{"compound": "FeNi2", "space_group": "P-62m", "method": "PET-OMat-S (machine-learned potential)", "remark": "without LO-TO splitting", "maximum zone-center phonon frequency (no LO-TO splitting) [1/cm]": 294}
{"compound": "LaCoIrGe2", "space_group": "I-4m2", "method": "PET-OMat-S (machine-learned potential)", "remark": "without LO-TO splitting", "maximum zone-center phonon frequency (no LO-TO splitting) [1/cm]": 257}
{"compound": "NiIr₃", "space_group": "No. 47", "method": "PET-OMat-S (machine-learned potential)", "remark": "without LO-TO splitting", "maximum zone-center phonon frequency (no LO-TO splitting) [1/cm]": 220}
{"compound": "Ni₃Co₂As₂", "space_group": "No. 72", "method": "PET-OMat-S (machine-learned potential)", "remark": "without LO-TO splitting", "maximum zone-center phonon frequency (no LO-TO splitting) [1/cm]": 323}
{"compound": "Al₂GaCa₂", "space_group": "No. 12", "method": "DFT (PBEsol)", "remark": "without LO-TO splitting", "maximum zone-center phonon frequency (no LO-TO splitting) [1/cm]": 291}
{"compound": "ThNa₂P₂", "space_group": "No. 164", "method": "SevenNet-0 (machine-learned potential)", "remark": "without LO-TO splitting", "maximum zone-center phonon frequency (no LO-TO splitting) [1/cm]": 243}
{"compound": "Ni₆GeTe₂", "space_group": "No. 107", "method": "r2SCAN meta-GGA", "remark": "without LO-TO splitting", "maximum zone-center phonon frequency (no LO-TO splitting) [1/cm]": 278}
{"compound": "IrTi₄Zr", "space_group": "No. 12", "method": "PET-OMat-S (machine-learned potential)", "remark": "without LO-TO splitting", "maximum zone-center phonon frequency (no LO-TO splitting) [1/cm]": 240}